Calculations on Sr3CaZn2 (space group P4/mmm) with HSE yield a lowest ω_opt(Γ) (< 0 if imaginary) of 46.57 cm-1.
Calculations on tetragonal Sn4CuAg (space group P4/mmm) with HSE yield an average volume per atom of 24.0 Å^3/atom.
With HSE, we obtain for orthorhombic Zr2HfY (space group Cmmm) a DOS near E_F (about ±0.2 eV) of 1.195 states/eV per atom and an avg. Fermi velocity v_F of 4.108 10⁵ m/s.
Calculations on LiZrPdGa (space group F-43m) with LDA yield an average volume per atom of 14.9 Å^3/atom.
Calculations on rhombohedral Hf2BiNaO6 (space group R3) (+2% [11-20] uniaxial strain) with GGA-PBEsol yield an average volume per atom of 13.4 Å^3/atom.
Calculations on tetragonal ZnPd3Ag2 (space group P4/mmm) with HSE12 (remark: doubtful: it relaxed to a cell whose proportions differ from the given one's by over 8%) yield a computed bandgap of 0.00 eV.
Calculations on tetragonal NbTaHfC3 (space group I4mm) with HSE yield an E_f of -0.84 eV per atom.
With GGA-PBEsol, we obtain for cubic AlNiAs (space group F-43m) a c44 of 56.93 GPa, an isotropic Poisson ratio (VRH) of 0.342, a polycrystalline longitudinal sound velocity of 5.588 km/s, a transverse acoustic velocity v_T in polycrystalline form of 2.741 km/s and a Debye characteristic temperature from elastic data of 373.6 K.
Calculations on HfZrCo2Zn (space group Imm2) (+0.75% uniaxial strain along [010]) with GGA-PBEsol yield a lowest ω_opt(Γ) (< 0 if imaginary) of 135.1 cm-1.
Calculations on Hf2Ta2C3 (space group I4/mmm) with r²SCAN yield a DOS near E_F (about ±0.2 eV) of 0.521 states/eV per atom.
With GGA-PBEsol, we obtain for monoclinic Zn3MgNa2KRbP4 (space group Cm) (remark: doubtful) a one-third of the trace of the high-frequency dielectric tensor of 8.383 and a polarization-averaged long-wavelength refractive index of 2.895.
Calculations on rhombohedral Al3Ga4P4As3 (space group R3m) with GGA-PBEsol yield a hole effective mass (harmonic mean over directions) of 0.234 mₑ.
Calculations on rhombohedral CuGePTe (space group R3m) with LDA (VWN) yield a DOS near E_F (about ±0.2 eV) of 0.327 states/eV per atom and an avg. Fermi velocity v_F of 4.457 10⁵ m/s.
Calculations on Sr3PdAs4 (space group Immm) with BEEF-vdW yield a computed bandgap of 0.00 eV.
Calculations on tetragonal BiSO (space group I4/mmm) with SevenNet-0 (machine-learned potential) yield an average volume per atom of 19.3 Å^3/atom.
With HSE, we obtain for LaY2Cu3O6 (space group C2/m) a computed bandgap of 3.83 eV.
Calculations on rhombohedral Pt2Ti2GeSi (space group R3m) with GGA-PBEsol (remark: without LO-TO splitting) yield a highest optical phonon frequency at Γ of 326 cm-1.
With LDA (VWN), we obtain for tetragonal SnTi3 (space group P4/mmm) a DOS near E_F (about ±0.2 eV) of 1.509 states/eV per atom and an avg. Fermi velocity v_F of 1.954 10⁵ m/s.
Calculations on monoclinic Pt5Ta (space group C2/m) (-3% (001) biaxial strain) with HSE yield an average volume per atom of 15.1 Å^3/atom.
With GGA-PBEsol, we obtain for orthorhombic AlBa2Si3 (space group Imm2) a lowest ω_opt(Γ) (< 0 if imaginary) of 94.46 cm-1.
Calculations on rhombohedral AuCa2O2Br (space group R-3m) (-4.5% equibiaxial strain in (0001), other strain components zero) with GGA-PBEsol yield a strain energy of 40.77 meV per atom and a mean in-plane stress (negative in compression) of -8.262 GPa.
With PET-OMat-S (machine-learned potential), we obtain for tetragonal AlB2P2As (space group I-4m2) an arithmetic mean of the Voigt and Reuss shear moduli of 83.02 GPa, a Young's modulus (Voigt–Reuss–Hill average) of 201.5 GPa, a c11 of 229.6 GPa, a c12 of 35.91 GPa, a c13 of 73.01 GPa and a c33 of 236.8 GPa.
With LDA, we obtain for tetragonal ZnAg2GeS4 (space group I-42m) an E_f of -0.43 eV per atom. In experiments on ZnAg2GeS4 (phase not stated), the formation enthalpy is -449.2 kJ/mol (298.15 K, from equilibrium with GeS, GeS2 and ZnS, extrapolated from about 500 K, EMF of galvanic cells).
Calculations on hexagonal NiCrP (space group P-62m) with r²SCAN yield a computed bandgap of 0.00 eV.
Calculations on tetragonal MgBaAsBr (space group P4/nmm) (+1% (110) biaxial strain) with HSE (remark: without LO-TO splitting) yield a highest optical phonon frequency at Γ of 267 cm-1.
With PBEsol+U+SOC, we obtain for tetragonal Ag2LaSi2 (space group I4/mmm) a DOS near E_F (about ±0.2 eV) of 0.259 states/eV per atom.
Calculations on trigonal Pd2SrRaO6 (space group P3m1) with r²SCAN yield a static k value of 15.5.
With SevenNet-l3i5 (machine-learned potential), we obtain for monoclinic Hf3Ca2O8 (space group C2/m) an average volume per atom of 14.3 Å^3/atom.
Calculations on rhombohedral Ni3IrY2 (space group R-3m) (keeping the Sc2IrNi3 lattice) with r²SCAN yield an electron-phonon resistivity at 300 K of 28.7 μΩ-cm.
With HSE, we obtain for monoclinic Pt5Rh (space group C2/m) (+3.6% [100] uniaxial strain) an average volume per atom of 14.9 Å^3/atom.
With SCAN, we obtain for cubic KPN2 (space group Fd-3m) an average volume per atom of 12.6 Å^3/atom.
With HSE, we obtain for tetragonal Al4NPAs2 (space group P-42m) (+1% (001) biaxial strain) a unit-cell parameter a of 5.329 angstrom, a lattice constant c of 5.231 angstrom, a volumetric mass density of 3.384 g/cc, an average distance from each atom to its closest neighbor of 2.158 angstrom, a distance from nitrogen to the closest atom in its first coordination shell of 2.012 angstrom and a longest N bond length in the first coordination shell of 2.012 angstrom.